Computed values

When rhombohedral Al1 Au1 Te2 (No. 160) is calculated with SevenNet-0 (machine-learned potential), the elastic stiffness constant C44 is 7.74 GPa, the Poisson's ratio ν_H in the Hill approximation is 0.413, the v_L (polycrystal) is 2.961 km s⁻¹, the S-wave velocity of the polycrystalline material is 1.142 km s⁻¹ and the Debye temperature Θ_D from the average sound velocity is 122.3 K.
We ran DFT (PBE) on the (001) surface plane of Pt2Mo-type VNi2 (No. 71) (slab thickness = 15.0 Å) and found that its workfunction is 4.90 eV.
When the (100) surface plane of tetragonal Al5 As3 P2 (No. 119) (slab thickness = 7.9 Å) is calculated with WC, the ionization energy is 5.35 eV.
We ran DFT (PBEsol) on a fluorine atom occupying an oxygen lattice site (FO) (site 3 of 4) in rhombohedral Ca1 Ir3 O8 Sr1 (No. 160) (1 of 16 replaced) and found that its DOS within ~0.4 eV of E_F is 0.444 states/eV per atom.
We ran RPBE on the (001) surface plane of fcc Co (slab thickness = 3.5 Å) and found that its DOS within ~0.2 eV of E_F is 1.064 states/eV per atom, its DOS spin polarization near E_F is -71.16 % and its max. atomic spin moment m_s is 1.762 Bohr magnetons.
We ran PBE+D3(BJ) on monoclinic In1 S2 Se2 Ta1 (No. 6) (remark: doubtful: the gap is so narrow that the bands may be crossed or inverted) and found that its calculated direct band gap is 0.254 eV.
When the (11-20) surface plane of hexagonal Ge1 Ni2 (No. 194) (slab thickness = 7.9 Å) is calculated with DFT (PBEsol), the average nearest-neighbor distance is 2.349 Å, the slab thickness between the outermost nuclei is 6.188 Å and the minimum interatomic distance is 2.256 Å.
We ran DFT (r2SCAN) on the (11-20) surface plane of rhombohedral O3 Sb1 Ti1 (No. 160) (slab thickness = 5.6 Å) and found that its ionization energy is 3.92 eV.
We ran DFT (LDA) on a neutral chlorine self-interstitial (Cl_i) in orthorhombic Cl4 Cs3 Rb1 (No. 65) (periodic cell with 32 atoms) and found that its net spin magnetic moment per cell is 1 Bohr magnetons and its max. atomic spin moment m_s is 0.463 Bohr magnetons.
When In substituting for Mg (site 1 of 2) in Mg2SnSiN4 (I-4) (under +3% of biaxial strain in the (001) plane, 10% In) is calculated with DFT (PBEsol), the calculated largest energy gap near the Fermi level is 1.691 eV and the calculated energy of the lowest unoccupied state relative to the highest occupied state is 0.000 eV.
When AgCl (Fm-3m) is measured, the ionisation energy is 6 eV (photoemission threshold). We ran HSE06@PBE on the (001) surface plane of rocksalt AgCl (slab thickness = 8.2 Å) and found that its ionization energy is 6.61 eV.
We ran DFT (LDA) on rhombohedral In1 O3 Sc1 (No. 161) (remark: doubtful: it includes the strain energy of another functional's geometry) and found that its E_f is -2.91 eV/atom.